DFT results

Formula & System & Functional & Remark & ⁹¹Zr Fermi contact term A$_{iso}$ [MHz] \\
\hline
monoclinic zirconium oxide & defect pair of scandium substituting for zirconium and lanthanum substituting for zirconium, charge -1, spin 1/2, about C1 symmetry, nucleus: Zr with 7 O at 2.03 to 2.35 Å, 3.84 Å from the atom with the most spin & HSE06 & this charge is never the stable one; the isotropic part is numerically unsure by about 3 MHz; the isotropic part lacks core polarization & -2.17 \\